| Formula | Space group | Functional | Result | experimental value |
|---|---|---|---|---|
| Ag2InF5 | Cmcm | GGA-PBEsol | lattice constant a 4.232 Å; lattice constant b 12.50 Å; lattice constant c 10.37 Å; density 5.155 g/cm³; mean distance to the nearest neighbour 2.128 Å | - |
| Hf3Ge2 | P4/mbm | r²SCAN | lattice constant a 7.115 Å; lattice constant c 3.703 Å; density 12.06 g/cm³; mean distance to the nearest neighbour 2.702 Å; shortest distance from Ge to its first shell of neighbours 2.631 Å; longest distance from Ge to its first shell of neighbours 2.843 Å | a = 7.06, c = 3.72 Å (U3Si2 type) |